Simulation summary

At the transition-state theory with Eckart tunneling on CCSD(T)//ωB97X-D3(BJ) level, the gas-phase oxidative addition RhCp + H2S → RhHCp(SH) (remark: the same calculation in ωB97M-V missed its lab check on rates; in ωB97M-V at 300 °C it's limited by collisions, so only an upper bound; part of the path wasn't followed, so the barrier may be higher; needs a change of spin, so may be far slower; overstated, as the saddle lies below the reactants; may be far slower at low pressure; its basis overbinds saddles with such heavy atoms, so the barrier is probably too low) shows a log10 of the rate constant in cm³ molecule⁻¹ s⁻¹ (100 °C, triplet path, high-pressure limit) of -9.4, a log10 of the rate constant in cm³ molecule⁻¹ s⁻¹ (200 °C, triplet path, high-pressure limit) of -9.3, a log10 of the rate constant in cm³ molecule⁻¹ s⁻¹ (300 °C, triplet path, high-pressure limit) of -9.3 and a log10 of the rate constant in cm³ molecule⁻¹ s⁻¹ (400 °C, triplet path, high-pressure limit) of -9.3.
According to transition-state theory with Eckart tunneling on CCSD(T)//ωB97X-D3(BJ), the protonolysis reaction HfF3I(g) + HI(g) → HfF2I2(g) + HF(g) (remark: the same calculation in ωB97M-V missed its lab check on rates; its basis overbinds saddles with such heavy atoms, so the barrier is probably too low) has a log10 of the rate constant in cm³ molecule⁻¹ s⁻¹ (100 °C, high-pressure limit) of -18.1, a log10 of the rate constant in cm³ molecule⁻¹ s⁻¹ (200 °C, high-pressure limit) of -17.1, a log10 of the rate constant in cm³ molecule⁻¹ s⁻¹ (300 °C, high-pressure limit) of -16.4 and a log10 of the rate constant in cm³ molecule⁻¹ s⁻¹ (400 °C, high-pressure limit) of -15.9.
At the transition-state theory with Eckart tunneling on r²SCAN-D4//ωB97X-D3(BJ) level, the gas-phase protolysis MoI4 + HCOOH → Mo(HCOO)I3 + HI (remark: the same calculation in ωB97M-V missed its lab check on rates) shows a log10 of the rate constant in cm³ molecule⁻¹ s⁻¹ (100 °C, high-pressure limit) of -19.6, a log10 of the rate constant in cm³ molecule⁻¹ s⁻¹ (200 °C, high-pressure limit) of -18.4, a log10 of the rate constant in cm³ molecule⁻¹ s⁻¹ (300 °C, high-pressure limit) of -17.5 and a log10 of the rate constant in cm³ molecule⁻¹ s⁻¹ (400 °C, high-pressure limit) of -16.9.
According to transition-state theory with Eckart tunneling on PBE0-D3(BJ)//ωB97X-D3(BJ), the gas-phase abstraction Ru(MeCp)2 + O → Ru(cyclo[C(CH2)CHCHCHCH])(MeCp) + OH (remark: not checked against measurements; a lower saddle may exist) has a log10 of the rate constant in cm³ molecule⁻¹ s⁻¹ (100 °C, high-pressure limit) of -10.3, a log10 of the rate constant in cm³ molecule⁻¹ s⁻¹ (200 °C, high-pressure limit) of -10.6, a log10 of the rate constant in cm³ molecule⁻¹ s⁻¹ (300 °C, high-pressure limit) of -10.8 and a log10 of the rate constant in cm³ molecule⁻¹ s⁻¹ (400 °C, high-pressure limit) of -10.9.